With DFT (PBE), we obtain for Hf2Zr2C3N in #166 (-2.4% equibiaxial strain in (0001)) a volume of 12.2 Å³ per atom.
Calculations on CuPt-ordered Ga2PAs in R3m with PET-MAD-S 1.6 (machine-learned potential) yield a volume of 21.5 Å³ per atom.
With GFN1-xTB (tight binding), we obtain for CoNiSi4 in P4/mmm (-3.6% biaxial strain in the (001) plane, other dimensions held) an energy relative to the unstrained cell of 34.85 meV/atom and a mean in-plane stress, positive in tension of -12.36 GPa.
With DFT (PBEsol), we obtain for Sc2GaAlO6 in P-6m2 a hole mass (harmonic mean over directions) of 1.119 m_e.